| Formula | Space group | Case | Functional | Result |
|---|---|---|---|---|
| Mn6VSi11O30 | P-1 | - | r²SCAN+U | crystallographic density D$_x$ 4.10 g/cm3; energy relative to competing phases 68 meV per atom |
| ordered AgGaTe$_{1.5}$S$_{0.5}$ | C2 | - | G₀W₀@r²SCAN (with r²SCAN's spin-orbit coupling added) | calculated minimum direct band gap (G0W0+SOC) 1.39 eV; calculated G0W0+SOC direct–fundamental gap difference 0.00 eV |
| Cu$_2$NiGe (copper nickel germanide) | P4/mmm | - | r2SCAN meta-GGA | bulk modulus B$_0$ 168 GPa |
| Na$_2$CuAl$_4$Si$_2$ (sodium copper aluminum silicide) | I4/mmm | - | r2SCAN meta-GGA | modulus of rigidity (G) 35 GPa; Young's modulus (Y) 86 GPa |
| intermetallic NiCu$_{12}$Ga$_3$ | P4/mmm | - | r2SCAN meta-GGA | crystallographic density D$_x$ 9.02 g/cm3; energy relative to competing phases 20 meV per atom; cohesive energy (E$_{coh}$) 3.83 eV per atom; D(E$_F$) 0.29 per eV per atom |
| Ca8La8CuFe8Ta7O48 | P1 | - | r²SCAN+U | magnetization M 0.10 μB/atom |
| WNiB (tungsten nickel boride) | Cmcm | without spin polarization | r2SCAN meta-GGA | ΔE$_f$ -0.28 eV per atom |
| NaMg$_2$Zr$_5$N$_4$ (sodium magnesium zirconium nitride) | P$\bar{3}$m1 | - | r2SCAN meta-GGA | crystallographic density D$_x$ 4.93 g/cm3; energy relative to competing phases 44 meV per atom; cohesive energy (E$_{coh}$) 5.62 eV per atom; D(E$_F$) 0.48 per eV per atom |
| Sn$_2$InNaSe$_2$S$_4$ | C2/m | - | HSE06 hybrid DFT | calculated minimum vertical gap between the valence and conduction bands 2.18 eV |
| NaGaTi$_2$O$_6$ (sodium gallium titanium oxide) | Cmcm | - | HSE06 hybrid DFT | calculated band-gap energy 4.80 eV |
| Al$_2$Ga$_4$BeMg$_2$Te$_{12}$ | C2 | - | the study of doping limits (r²SCAN, against HSE06's band edges) | p-type dopability limit above the valence band edge 0.80 eV; n-type doping limit (E$_{CBM}$ − E$_F$) 0.73 eV; doping limit (lesser of n-type and p-type) 0.73 eV |
| cubic NbBaO$_3$ | - | double counting: following, kelvin: 600 | r²SCAN+DMFT at 600 K | magnetic-ion contribution to the states at the poorer edge of the DMFT gap (0 if there is no gap or a wide band sets it) 0.00 % |